DFT results

[r2SCAN] AgIn4 in I4/m, (110) surface, 14.6 Å film (remark: doubtful: the cells may differ in a second way, such as a distortion that only some of them made, so their differences needn't come from the stated change): specific surface energy = 0.42 J/m²
[HSE06] MnN2Sc6Zn in R32, rhombohedral: calculated electronic band gap = 0.00 eV
[r2SCAN-L] Au5SrZn (100) surface in I-4m2, tetragonal, slab thickness = 7.1 Å (remark: doubtful: it includes the strain energy of another functional's geometry): specific surface energy = 0.75 J/m²
[PBEsol] YPd3AuB in P6/mmm, Lu substituting for Y (18-fold site), 1 in 6: substitution energy = 0.19 eV
[PET-OMAD-S (machine-learned potential)] GaIn2N5Sc2 in R-3m, rhombohedral, Sc(In) (q = 0) center, relative to the pure elements, supercell of 30 atoms: formation enthalpy = -4.40 eV
[r2SCAN+D3(BJ)] YClBr2 in C2/m, sheet, 5 layers: EA = 3.44 eV
[SOGGA] BiCu3Se4 in Pmn21, orthorhombic, Zn(Cu) center (site 1 of 2), substituted fraction x = 1/12 (remark: doubtful: it includes the strain energy of another functional's geometry): substitution energy = -0.79 eV
[HSE06] CdPb4Te5, film with its surfaces parallel to the (100) planes, roughly 8 Å in thickness, a {322} face of the cubic parent, outermost tellurium substituted with selenium: ionization potential (IP) = 4.85 eV
[r2SCAN] Ti4AuInC2 in P-6m2, (11-20) surface, 4.6 Å film: specific surface energy = 2.18 J/m²
[HISS] Ge3LaNi in I4mm, tetragonal: calculated electronic band gap = 0.00 eV
[HSE06] BBaF5 in Pmn21, orthorhombic, Ge(B) center, substituted fraction x = 1/4: calculated largest gap near E_F = 3.497 eV, calculated occupied-unoccupied gap = 2.651 eV, net μ_spin per cell = 1 Bohr magnetons
[HSE06] Ag2GeMgO4 (100) surface in I-4, tetragonal, slab thickness = 12.5 Å (remark: doubtful: it includes the strain energy of another functional's geometry): specific surface energy = 0.97 J/m²